We ran B3LYP-D4/C-PCM on the fourth transition state in the aqueous cleavage of the Hf-O bond of HfF3-OSi(OH)3 (a cluster model of a silicate of Hf) by HF2⁻ (3 further explicit waters, etchant at 1 mol/L, a path on which the metal first binds the new group; at this point: Hf-O breaks) and found that its Hf-O distance (bond to the leaving group) is 2.803 Å and its magnitude of the imaginary frequency is 92 cm-1.
When the pre-reactive complex for the protonolysis reaction Hf(CH3O)(NH2)3 + NH3 → Hf(NH2)4 + CH3OH in the gas phase (multiplicity = 1) is calculated with ωB97X-D3(BJ), the Hf-O distance (bond that the reaction breaks) is 1.95 Å, the Hf-O Mayer bond order (bond that the reaction breaks) is 0.99, the H-N distance (bond that the reaction breaks) is 1.01 Å, the H-N Mayer bond order (bond that the reaction breaks) is 0.98, the Hf-N distance (bond that the reaction forms) is 2.47 Å and the Hf-N Mayer bond order (bond that the reaction forms) is 0.26.
We ran ωB97X-D3(BJ) on the product complex of the gas-phase reaction Hf(CH3O)(MeCp)2(CH3) + HOSiH2OSiH2OH → Hf(OSiH2OSiH2OH)(MeCp)2(CH3) + CH3OH (singlet; path: proton relay through the neighboring OH; second reactant: a molecular model of a pair of neighbouring silanols; surface modeled: silica) and found that its Hf-O distance (bond that the reaction breaks) is 4.18 Å, its Hf-O Mayer bond order (bond that the reaction breaks) is 0.03, its H-O distance (shorter bond that the reaction breaks) is 1.83 Å, its H-O Mayer bond order (shorter bond that the reaction breaks) is 0.07, its H-O distance (longer bond that the reaction breaks) is 1.92 Å and its H-O Mayer bond order (longer bond that the reaction breaks) is 0.06.
We ran B3LYP-D4/C-PCM on the intermediate in the aqueous cleavage of the Hf-O bond of Hf(OH)3-OHf(OH)3 (a cluster model of HfO2) by H2PO4⁻ (3 further explicit waters, etchant at 1 mol/L, a path on which the metal first binds the new group; at this point: with the bond whole and a new group other than water on the metal) and found that its Hf-O distance (bond to the leaving group) is 2.199 Å.
When the second intermediate in the aqueous cleavage of the Hf-O bond of Hf(OH)3-OHf(OH)3 (a cluster model of HfO2) by H3PO4 (4 further explicit waters, etchant at 1 mol/L, a path on which the metal first binds the new group; at this point: with the bond whole and a new group other than water on the metal) is calculated with B3LYP-D4/C-PCM, the Hf-O distance (bond to the leaving group) is 2.407 Å.